Q: What does r2SCAN+rVV10 with HSE06 band edges give for single-layer SnSe supported on NbN(100) (remark: the sheet didn't stay whole; this method failed a lab check: a barrier's change between two contacts, against spectra)?
A: The barrier height Φ<sub>Bn</sub> is 0.200 eV and the barrier height Φ<sub>Bp</sub> is 1.35 eV.

Task: estimate the r2SCAN+rVV10 with HSE06 band edges result for monolayer PtSe2 on TaS2 (remark: this method failed a lab check: a barrier's change between two contacts, against spectra).
Answer: barrier height Φ<sub>Bn</sub> 1.59 eV and barrier height Φ<sub>Bp</sub> 0.152 eV

Task: estimate the r2SCAN+rVV10 with HSE06 band edges result for the tetragonal Y<sub>2</sub>BiO<sub>2</sub>(001)/orthorhombic SrSnO<sub>3</sub>(010) interface (remark: this method failed a lab check: a barrier's change between two metals on one substrate).
Answer: barrier height Φ<sub>Bn</sub> -0.312 eV and barrier height Φ<sub>Bp</sub> 3.89 eV

Task: estimate the r2SCAN+rVV10 with HSE06 band edges result for single-layer InSe supported on Bi(0001) (remark: this method failed a lab check: a barrier's change between two contacts, against spectra).
Answer: barrier height Φ<sub>Bn</sub> 0.231 eV and barrier height Φ<sub>Bp</sub> 2.18 eV

Q: What does r2SCAN+rVV10 with HSE06 band edges give for the tetragonal ZrSiS(001)/trigonal MgI<sub>2</sub>(0001) interface (remark: this method failed a lab check: a barrier's change between two metals on one substrate)?
A: The barrier height Φ<sub>Bn</sub> is 2.09 eV and the barrier height Φ<sub>Bp</sub> is 2.05 eV.

Q: What does r2SCAN+rVV10 with HSE06 band edges give for single-layer SnS<sub>2</sub> supported on IrO<sub>2</sub>(110) (remark: this method failed a lab check: a barrier's change between two contacts, against spectra)?
A: The barrier height Φ<sub>Bn</sub> is 0.927 eV and the barrier height Φ<sub>Bp</sub> is 1.54 eV.

Task: estimate the r2SCAN+rVV10 with HSE06 band edges result for Im-3m Cr(111) on P-3m1 MgO2H2(0001) (remark: this method failed a lab check: a barrier's change between two metals on one substrate).
Answer: barrier height Φ<sub>Bn</sub> 1.74 eV and barrier height Φ<sub>Bp</sub> 4.81 eV

Q: What does r2SCAN+rVV10 with HSE06 band edges give for W(110) deposited on Hf-ended orthorhombic perovskite-type SrHfO<sub>3</sub>(101)?
A: The barrier height Φ<sub>Bn</sub> is 1.99 eV.

Q: What does r2SCAN+rVV10 with HSE06 band edges give for the hexagonal ZrB<sub>2</sub>(10-11)/β-Li<sub>3</sub>Sb(111) interface (remark: this method failed a lab check: a barrier's change between two metals on one substrate)?
A: The barrier height Φ<sub>Bn</sub> is 0.825 eV and the barrier height Φ<sub>Bp</sub> is 0.204 eV.

Q: What does r2SCAN+rVV10 with HSE06 band edges give for Fm-3m Rh(111) on I-42d CuBSe2(103) (remark: this method failed a lab check: a barrier's change between two metals on one substrate)?
A: The barrier height Φ<sub>Bn</sub> is 1.28 eV and the barrier height Φ<sub>Bp</sub> is 1.07 eV.

Task: estimate the r2SCAN+rVV10 with HSE06 band edges result for monolayer WSe2 on VS2 (remark: this method failed a lab check: a barrier's change between two contacts, against spectra).
Answer: barrier height Φ<sub>Bn</sub> 1.75 eV and barrier height Φ<sub>Bp</sub> 0.00296 eV

Task: estimate the r2SCAN+rVV10 with HSE06 band edges result for Pm-3m LuMg(100) on P63mc GaN(10-10), fit 2 (remark: this method failed a lab check: a barrier's change between two metals on one substrate).
Answer: barrier height Φ<sub>Bn</sub> 0.394 eV and barrier height Φ<sub>Bp</sub> 2.81 eV